Simulation summary

According to harmonic transition-state theory on r²SCAN+rVV10//rev-vdW-DF2, the reaction Ru(Me-amd)2(CO)2* → Ru(Me-amd)(CO)2* + Me-amd* on Ru(10-15) precovered with 5.9 CO per nm² (1.69 nm² cell, Me-amd: N,N'-dimethylacetamidinate) (remark: the same calculation in rev-vdW-DF2 missed its lab check on clean surfaces' barriers; may be too fast, as any rise to the separated fragments isn't counted) has a base-10 logarithm of the forward reaction rate constant in s⁻¹ at 200 °C of 9.0, a base-10 logarithm of the forward reaction rate constant in s⁻¹ at 300 °C of 9.7 and a base-10 logarithm of the forward reaction rate constant in s⁻¹ at 400 °C of 10.3. According to harmonic transition-state theory on r²SCAN+rVV10//rev-vdW-DF2, the elementary step Rh(cod)(ads) → Rh(ads) + cod(ads) on Rh(100) (cod: 1,5-cyclooctadiene) (remark: the same calculation in rev-vdW-DF2 missed its lab check on barriers; the path may rise further; only an estimate, as no saddle converged) has a base-10 logarithm of the forward reaction rate constant in s⁻¹ at 200 °C of -1.8, a base-10 logarithm of the forward reaction rate constant in s⁻¹ at 300 °C of 0.7, a base-10 logarithm of the forward reaction rate constant in s⁻¹ at 400 °C of 2.5 and a log10 k_b (s⁻¹ per site, unit coverages) at 300 °C of 2.6. According to harmonic transition-state theory on optB88-vdW//rev-vdW-DF2, the reaction MoHCp(CO)3* → MoHCp(CO)2* + CO* on Mo(110) precovered with 1.7 (Cp) per nm² (slab area 1.75 × 10⁻¹⁴ cm² per cell) (remark: the same calculation in rev-vdW-DF2 missed its lab check on clean surfaces' barriers; an adsorbed state may be short-lived; it may split as it lands; an earlier saddle may be higher; may be too fast, as any rise to the separated fragments isn't counted) has a base-10 logarithm of the forward reaction rate constant in s⁻¹ at 200 °C of 11.6, a base-10 logarithm of the forward reaction rate constant in s⁻¹ at 300 °C of 11.9 and a base-10 logarithm of the forward reaction rate constant in s⁻¹ at 400 °C of 12.1. At the harmonic transition-state theory on RPBE//rev-vdW-DF2 level, the reaction Ir(EtCp)(cod)* + O* → Ir(cyclo[C(CHCH3)CHCHCHCH])(cod)* + OH* on Ir(211) (cod: 1,5-cyclooctadiene) (remark: an adsorbate's ring lies on the surface, and has nearly left its metal; a lower path, on which other bonds change too, may exist; the barrier may be far too high, as the path may not begin at the reactant's lowest pose) shows a common logarithm of the rate constant of the forward reaction in s⁻¹ per site, at 200 °C and unit coverages of -2.4, a common logarithm of the rate constant of the forward reaction in s⁻¹ per site, at 300 °C and unit coverages of 0.4, a common logarithm of the rate constant of the forward reaction in s⁻¹ per site, at 400 °C and unit coverages of 2.4 and a log10 k_b (s⁻¹ per site, unit coverages) at 300 °C of -10.3. At the harmonic transition-state theory on rev-vdW-DF2 level, AlH(CH2CHCH2)(a) → Al(CH2CHCH2)(a) + H(a) on the Al-terminated (100) face of NiAl (remark: this method missed its lab check on barriers) shows a base-10 logarithm of the forward reaction rate constant in s⁻¹ at 200 °C of 9.4, a base-10 logarithm of the forward reaction rate constant in s⁻¹ at 300 °C of 10.2, a base-10 logarithm of the forward reaction rate constant in s⁻¹ at 400 °C of 10.7 and a log10 k_b (s⁻¹ per site, unit coverages) at 300 °C of 8.4.